[vdW-DF2] Mn2IrCo2CuAl2 in Fmm2: density of states N(E) averaged over approximately E_F ± 0.4 eV = 0.563 states/eV per atom, near-E_F spin polarization = 21.94 %, largest atomic spin magnetic moment = 2.920 Bohr magnetons
[GGA-PBEsol] full-Heusler VCo₂Ga: density of states N(E) averaged over approximately E_F ± 0.4 eV = 0.722 states/eV per atom, near-E_F spin polarization = 42.53 %, largest atomic spin magnetic moment = 0.896 Bohr magnetons
[BLYP] CoN₂ (cobalt nitride) in P2₁/c, using the IrN₂ cell parameters: density of states N(E) averaged over approximately E_F ± 0.4 eV = 0.658 states/eV per atom, near-E_F spin polarization = -33.14 %, largest atomic spin magnetic moment = 0.769 Bohr magnetons
[DFT-LDA] W6Ni7 in R-3m: density of states N(E) averaged over approximately E_F ± 0.4 eV = 1.078 states/eV per atom
[r²SCAN] intermetallic MgLaYAl in P4₂/mmc: density of states N(E) averaged over approximately E_F ± 0.4 eV = 0.722 states/eV per atom, ΔE relative to the F4̄3m configuration = 18.45 meV/atom
[r2SCAN+D3(BJ)] V₃TaS₂Se₄Te₂ in P3m1: density of states N(E) averaged over approximately E_F ± 0.4 eV = 0.369 states/eV per atom, near-E_F spin polarization = 4.67 %, largest atomic spin magnetic moment = 1.230 Bohr magnetons
[vdW-DF-cx] intermetallic MnCo₂Ni₈ in C2/m: density of states N(E) averaged over approximately E_F ± 0.4 eV = 1.291 states/eV per atom, near-E_F spin polarization = -40.39 %, largest atomic spin magnetic moment = 3.044 Bohr magnetons
[GFN1-xTB (tight binding)] AlB₅N₃As₃ in Amm2 (remark: doubtful: it relaxed to a cell whose proportions differ from the given one's by over 8%): density of states N(E) averaged over approximately E_F ± 0.4 eV = 0.288 states/eV per atom
[GGA-PBEsol] SrCuNiP₂ (strontium copper nickel phosphide) in F222, ordered F222 structure: density of states N(E) averaged over approximately E_F ± 0.4 eV = 0.323 states/eV per atom, ΔE relative to the I4̄m2 configuration = -4.628 meV/atom
[GFN1-xTB (tight binding)] Ti₂SnMoS₈ (titanium tin molybdenum sulfide) in Pmm2, using the Ti₂VMoS₈ cell parameters (remark: doubtful: it relaxed to a cell whose proportions differ from the given one's by over 8%): density of states N(E) averaged over approximately E_F ± 0.4 eV = 0.849 states/eV per atom
[GGA-PBEsol] Th3P4-type La₃Te₄, uniaxial strain ∥ [110]: +2%, transverse dimensions constant: density of states N(E) averaged over approximately E_F ± 0.4 eV = 0.757 states/eV per atom, strain energy per atom = 3.591 meV/atom, axial stress under uniaxial loading (tensile positive) = 1.755 GPa
[HSE] MoWCoNi₂Si₄ in C2, pressure: 16 GPa: density of states N(E) averaged over approximately E_F ± 0.4 eV = 0.272 states/eV per atom